Computed values

clean Si(001)-2×1, strained by +1.5% in its plane, reaction PH3(g) → PH2* + H* (dissociative adsorption) at the two atoms of one dimer (bare Si and bare Si), 2.44 nm² cell / transition-state theory on HSE06-D3(BJ)//r²SCAN+rVV10 (remark: r2SCAN+rVV10 missed its lab check on barriers) / log10 of the rate constant in s⁻¹ from the adsorbed state at 400 °C: 7.5 / log10 of the rate constant in s⁻¹ from the adsorbed state at 600 °C: 8.7 / log10 of the rate constant in s⁻¹ from the adsorbed state at 800 °C: 9.4 / log10 of the rate constant in s⁻¹ from the adsorbed state at 1000 °C: 9.9